Calculated properties

Compound & Symmetry & System & experiment & Theory & Result \\
\hline
ZrRh2Li & P4/mmm & - & - & HSE12s & lowest optical phonon at the zone centre (negative if imaginary) 133.7 cm⁻¹ \\
BaCa2Br6 & P-31m & +2.4% uniaxial deformation along [0001], cell otherwise fixed & - & PBEsol & lowest optical phonon at the zone centre (negative if imaginary) 25.76 cm⁻¹ \\
La4P3Sb & Cmmm & on the lattice of Y4P3Sb & - & PET-OMat-S (machine-learned potential) & lowest optical phonon at the zone centre (negative if imaginary) 72.98 cm⁻¹ \\
RuGa2Al6 & P-62m & - & - & PBEsol & lowest optical phonon at the zone centre (negative if imaginary) 92.53 cm⁻¹ \\
SrCaPt2Cd & Imm2 & - & - & r²SCAN & lowest optical phonon at the zone centre (negative if imaginary) 75.72 cm⁻¹ \\
In2Se & P-3m1 & - & - & HSE06 & lowest optical phonon at the zone centre (negative if imaginary) 76.38 cm⁻¹ \\
Be4Se3O & P-43m & +2% uniaxial strain along [110] & - & N12 & lowest optical phonon at the zone centre (negative if imaginary) 150.7 cm⁻¹; mean electronic relative permittivity 5.873; long-wavelength refractive index (mean over directions) 2.424 \\
Pt4Pd6LiAu & I4/mmm & - & - & MACE-MPA-0 (machine-learned potential) & lowest optical phonon at the zone centre (negative if imaginary) 52.66 cm⁻¹ \\
BaSr2CaSe4 & Cmmm & (010) in-plane biaxial strain of +0.75% & - & PBEsol & lowest optical phonon at the zone centre (negative if imaginary) 62.52 cm⁻¹; mean electronic relative permittivity 5.553; long-wavelength refractive index (mean over directions) 2.356 \\
SrAuSi & P6_3/mmc & - & - & HISS & lowest optical phonon at the zone centre (negative if imaginary) 53.01 cm⁻¹ \\
CH4 & C2/c & - & - & CHGNet 0.3.0+D3(BJ) (machine-learned potential) & lowest optical phonon at the zone centre (negative if imaginary) 79.53 cm⁻¹ \\
ZnAl2O4 spinel & Fd-3m & -0.75% [110] uniaxial strain & - & HSE06 & lowest optical phonon at the zone centre (negative if imaginary) 194.6 cm⁻¹ \\
Fr2MnI2Cl4 & I4/mmm & (001) in-plane biaxial strain of +0.5% & - & r²SCAN & lowest optical phonon at the zone centre (negative if imaginary) 31.16 cm⁻¹ \\
scheelite LaNbO4 & - & under biaxial strain of +1.6% in the (001) plane, other dimensions fixed & unstrained LaNbO4 (C2/c): refractive index = 2.105 (at 589 nm, middle principal value) & PBEsol & lowest optical phonon at the zone centre (negative if imaginary) 89.99 cm⁻¹; mean electronic relative permittivity 4.700; long-wavelength refractive index (mean over directions) 2.168; birefringence (extraordinary less ordinary index) -0.058 \\
Ca8N2P2TeSe & Amm2 & - & - & MACE-MPA-0 (machine-learned potential) & lowest optical phonon at the zone centre (negative if imaginary) -48.22 cm⁻¹ \\
NaFeO3 & R-3 & - & - & PBEsol & lowest optical phonon at the zone centre (negative if imaginary) 182.9 cm⁻¹ \\